Formula; System; Method; Remark; Interatomic distance from the attacked Si center to the leaving-group N [Å]; Si(attacked)–O(molecule) distance [Å]; Distance of the transferred hydrogen atom from the molecule's oxygen atom [Å]; Distance between the leaving-group nitrogen and the transferring hydrogen [Å]
amorphous SiOCN containing 11 atomic percent hydrogen (modeled as Si40O40N18C10H14); reaction Si-N + CH3OH → Si-OCH3 + H-N of one molecule with one Si-N bond, initial state with the molecule adjacent, representative 1.72 Å bond, attacked Si with 2 O + 2 N neighbours, leaving N with 3 Si neighbours at 122° and 127° to the bond; r2SCAN+rVV10; the glass is a bond-switching model; 1.73; 4.31; 0.97; 3.50